Q: What does r²SCAN, quasi-harmonic to first order give for MoP in P-6m2?
A: The mean linear thermal expansion coefficient at 300 K from r2SCAN is 5.6 ppm/°C, the average linear thermal expansion coefficient from 300 to 1000 K calculated with r2SCAN is 6.4 ppm/°C, the average Grüneisen parameter at 300 K (r2SCAN) is 1.51 and the constant-volume thermal pressure coefficient at 300 K from the r2SCAN functional is 3.71 MPa/K.

Q: What does r²SCAN, quasi-harmonic to first order give for ThPtSi in I4$_{1}$md, tetragonal?
A: The mean linear thermal expansion coefficient at 300 K from r2SCAN is 8.0 ppm/°C, the average linear thermal expansion coefficient from 300 to 1000 K calculated with r2SCAN is 8.4 ppm/°C, the average Grüneisen parameter at 300 K (r2SCAN) is 1.88 and the constant-volume thermal pressure coefficient at 300 K from the r2SCAN functional is 3.49 MPa/K.

Q: What does r²SCAN, quasi-harmonic to first order give for Li$_{4}$AgF$_{5}$ in C2/m, monoclinic?
A: The mean linear thermal expansion coefficient at 300 K from r2SCAN is 35.1 ppm/°C, the average Grüneisen parameter at 300 K (r2SCAN) is 1.37 and the constant-volume thermal pressure coefficient at 300 K from the r2SCAN functional is 4.81 MPa/K.

Q: What does r²SCAN, quasi-harmonic to first order give for TmZn$_{5}$ in P6/mmm, hexagonal?
A: The mean linear thermal expansion coefficient at 300 K from r2SCAN is 17.0 ppm/°C, the average linear thermal expansion coefficient from 300 to 1000 K calculated with r2SCAN is 17.5 ppm/°C, the average Grüneisen parameter at 300 K (r2SCAN) is 1.92 and the constant-volume thermal pressure coefficient at 300 K from the r2SCAN functional is 4.72 MPa/K.

Task: estimate the r²SCAN, quasi-harmonic to first order result for Na2AuP in Cmcm.
Answer: mean linear thermal expansion coefficient at 300 K from r2SCAN 30.1 ppm/°C and average Grüneisen parameter at 300 K (r2SCAN) 1.66

Task: estimate the r²SCAN, quasi-harmonic to first order result for AlTaO$_{4}$ in C2/m, monoclinic.
Answer: mean linear thermal expansion coefficient at 300 K from r2SCAN 3.4 ppm/°C, average linear thermal expansion coefficient from 300 to 1000 K calculated with r2SCAN 4.8 ppm/°C, average Grüneisen parameter at 300 K (r2SCAN) 0.81 and constant-volume thermal pressure coefficient at 300 K from the r2SCAN functional 2.00 MPa/K

Task: estimate the r²SCAN, quasi-harmonic to first order result for Nd$_{2}$MgPtO$_{6}$ in P2$_{1}$/c, monoclinic.
Answer: mean linear thermal expansion coefficient at 300 K from r2SCAN 7.1 ppm/°C, average linear thermal expansion coefficient from 300 to 1000 K calculated with r2SCAN 8.5 ppm/°C, average Grüneisen parameter at 300 K (r2SCAN) 1.31 and constant-volume thermal pressure coefficient at 300 K from the r2SCAN functional 3.48 MPa/K

Q: What does r²SCAN, quasi-harmonic to first order give for pyrite-type NiP$_{2}$?
A: The mean linear thermal expansion coefficient at 300 K from r2SCAN is 7.3 ppm/°C, the average linear thermal expansion coefficient from 300 to 1000 K calculated with r2SCAN is 8.4 ppm/°C, the average Grüneisen parameter at 300 K (r2SCAN) is 1.31 and the constant-volume thermal pressure coefficient at 300 K from the r2SCAN functional is 3.34 MPa/K.